Calculated properties

* 5-layer stack of BN in Ab Bc Ca Bc Cb stacking, stacking sequence read from the bottom up, capital letters denote anions: r2SCAN+rVV10 (remark: not checked against measurements) interlayer binding energy per unit area per interface 21.49 meV/Å^2, electrostatic potential step Δφ across the slab (vacuum above minus below) 119.4 mV, 2D polarization Pz (+z upward, normal to the layers) 1.057 pC/m
* bare Cu(111), reaction Hf(NMe2)4 → Hf(NMe2)3* + NMe2* (Hf(NMe2)4 = tetrakis(dimethylamido)hafnium) at a full inhibitor layer of diethyl sulfide (bound by Et2S → C4H9S* + ½ H2; 2.7 per nm²), 1.48 nm² cell, gas at 10 Pa: transition-state theory on rev-vdW-DF2//r2SCAN+rVV10 (remark: not checked against measurements; from a constrained structure, not a true saddle; the inhibitors move aside, over an unknown barrier; with estimated vibrations) log k (base 10, k in s⁻¹) for the surface reaction from the adsorbed state at 250 °C -4.3
* gas-phase reaction InH2(OEt) → InH2(OH) + C2H4: CCSD(T)//PBE0-D3(BJ) (remark: not checked against measurements) one-step enthalpic barrier at 298 K 253.8 kJ mol⁻¹
* the gas-phase dissociative electron attachment e⁻ + As(OH) → As + OH⁻: PBE0-D3(BJ)//ωB97X-D3(BJ) (remark: not checked against measurements) thermodynamic threshold energy at 0 K 1.62 eV
* Pd(100) with one top-layer Pd atom replaced by Al: rev-vdW-DF2 z(Al) − z(top atoms of clean surface) -0.21 Å, deviation of the aluminum atom from the regular lattice position 0.21 Å, d_min(Al–Pd) 2.60 Å, net Bader charge of Al 1.60 e, maximum displacement of the host atoms 0.12 Å
* Ta-doped ZnO (P63mc, 2.08% of Zn sites substituted, 8.8×10²⁰ cm⁻³), neutral dopants in a periodic supercell, lattice constants fixed at the undoped r2SCAN values, 3m site symmetry, without SOC: DFT (r2SCAN) (remark: not checked against measurements; its carriers are neither clearly free nor bound) conduction band velocity normalized to the undoped band's at the level one electron per dopant would reach (corrected for the dopant array's band folding) 0.85, spectral weight retained by the unfolded CB at the energy that one electron per dopant would fill it to 70 %, Ta-projected weight of the conduction band at the EF expected for one electron per dopant 1.8 %, percentage contribution of the replaced atom to the undoped conduction band, at the level it would fill to if each dopant gave one electron 0.9 %
* amorphous multicomponent oxide with In, Ga and Zn cations in a mole ratio of 2:2:1, O atom (bonded to 3 In; 3.07 Å from the defect) at interstitial H (charge +1; as a hydroxyl; nearest metals Ga at 2.4 Å, In at 2.6 Å, In at 2.7 Å, In at 3.0 Å and Ga at 3.3 Å): DFT (r2SCAN) (remark: such values missed their lab check; a learned potential made the glass; includes a lasting rearrangement of the glass) nuclear quadrupole coupling constant C_Q of ¹⁷O -3.36 MHz, asymmetry parameter of the nuclear quadrupole interaction 0.78
* gas-phase reaction LuEt3 → LuEt2 + Et: a collision-limit estimate on ωB97M(2)//PBE0-D3(BJ) (remark: not checked against measurements) maximum possible log10 k∞ at 200 °C, k∞ in s⁻¹ -8.9, maximum possible log10 k∞ at 300 °C, k∞ in s⁻¹ -3.8, maximum possible log10 k∞ at 400 °C, k∞ in s⁻¹ -0.2
* reaction RuOF4(g) + 2 H2O(g) → Ru(s) + 3/2 O2(g) + 4 HF(g): r2SCAN+rVV10//rev-vdW-DF2 (remark: this method missed its lab check, putting depositions too far uphill) ΔE_rxn (electronic) 2.58 eV, ΔG at 200 °C with each gas at 1 bar 0.85 eV, ΔG at 300 °C with each gas at 1 bar 0.52 eV, ΔG at 400 °C with each gas at 1 bar 0.19 eV
* AlN(0001) with 3/4 ML NH2 and 1/4 ML NH3 on the top-layer Al atoms, reaction N-H* + MoO2Br2 → N-MoOBr2(OH)*, 1.00 nm² supercell, gas pressure 10 Pa: transition-state theory on ωB97M-V//r2SCAN+rVV10 (remark: r2SCAN+rVV10 missed its lab check on sticking probabilities; a lower path may exist; a proton moves first, over the path's highest saddle; includes a surface proton's move; other bonds change too; the polar slab has an unscreened field; the product can fall back, so it assumes a further step that takes 1 s; with estimated vibrations) log10 of the site-normalized net reaction rate in s⁻¹ at 150 °C, with competing channels neglected -2.5, log10 of the site-normalized net reaction rate in s⁻¹ at 250 °C, with competing channels neglected -4.7, log10 of the site-normalized net reaction rate in s⁻¹ at 350 °C, with competing channels neglected -6.3, log10 of the site-normalized net reaction rate in s⁻¹ at 450 °C, with competing channels neglected -7.4
* InGaZnO4 (IGZO) in P2/m, hafnium dopant on an indium site (HfIn), ordered cation arrangement, most stable geometry at each charge q: hybrid DFT (HSE06) (remark: not checked against measurements) lowest eigenvalue of the elastic dipole tensor in charge state +1, with the Fermi level at the VBM (positive for lattice expansion) -2.9 eV, middle of the three eigenvalues of the elastic dipole P, charge state q = +1, Fermi level pinned at the VBM, P > 0 for expansion -0.5 eV, P1 in the +1 charge state for EF = Ev (elastic dipole principal values ordered P1 ≥ P2 ≥ P3, positive for dilatation of the crystal) 3.0 eV
* baddeleyite-type hafnia, sodium dopant on a hafnium site (NaHf), charge -2, spin 1/2, about C1 symmetry, nucleus: Hf with 7 O at 2.03 to 2.31 Å, 2.04 Å from the atom with the most spin: hybrid DFT (HSE06) (remark: this charge is never the stable one; the isotropic part lacks core polarization) isotropic component of the ¹⁷⁷Hf hyperfine tensor -25.0 MHz, b(¹⁷⁷Hf) in A∥ = a + 2b 1.03 MHz